First-principles data

[r2SCAN+SOC] SnCa3 (P6_3/mmc), neutral calcium on the tin site, 24-atom simulation cell: N(E) within ~0.4 eV of EF = 0.643 states/eV per atom
[DFT (r2SCAN)] PtPd3Ga4 (R3), Au substituting for Pd, 1 in 12: N(E) within ~0.4 eV of EF = 0.188 states/eV per atom
[BLYP] copper monoxide (P4_2/mmc), silver dopant on a copper site, 1-in-16 replacement: N(E) within ~0.4 eV of EF = 0.538 states/eV per atom
[DFT (r2SCAN)] AlMo5Nb6 (C2/m), scandium dopant on a niobium site (next to 2 Al, 6 Mo and 6 Nb), 1-in-12 replacement: N(E) within ~0.4 eV of EF = 0.686 states/eV per atom
[r2SCAN+SOC] SnGe4 (I4_1/a): N(E) within ~0.4 eV of EF = 0.024 states/eV per atom
[hybrid DFT (HSE06)] TiHf2Se2Te4, bromine dopant on a tellurium site (next to 3 Hf) in a sheet, 1-in-12 replacement (remark: doubtful): N(E) within ~0.4 eV of EF = 0.223 states/eV per atom
[DFT-PBEsol] Pd3NiGe4 (Cc): N(E) within ~0.4 eV of EF = 0.297 states/eV per atom, energy relative to the composition-weighted average of NiGe and PdGe in their Pnma forms = 23.54 meV per atom
[DFT (r2SCAN)] ZrFe6Ge4 (R-3m) (remark: not the ground state): N(E) within ~0.4 eV of EF = 0.474 states/eV per atom, spin polarization around the Fermi energy = -36.38 %, highest spin moment of any atom = 2.801 Bohr magnetons